Calculated properties

Fr5CuO2Te in P4/mmm by GGA-PBEsol -> volume 38.3 Å³/atom
ZnTl2SnP4 in I-42m by r2SCAN meta-GGA -> volume 25.0 Å³/atom
ZnHgTi2O6 in R3 by MACE-MPA-0 (machine-learned potential) -> volume 11.6 Å³/atom
SrMgPdGe2 in I-4m2 by r2SCAN+SOC -> volume 20.8 Å³/atom